Computed values

MACE-MPA-0 (machine-learned potential) gives monoclinic CoCu<sub>3</sub>Al<sub>8</sub> (C2, #5) a volume of 14.6 Å³/atom.
Experiment gives ZrO2 (phase not stated) a formation enthalpy of -1097 kJ/mol (298 K). DFT (LDA) predicts that ZrO2 (Pca21) (remark: doubtful: it includes the strain energy of another functional's geometry) has an E<sub>f</sub> of -3.82 eV atom⁻¹.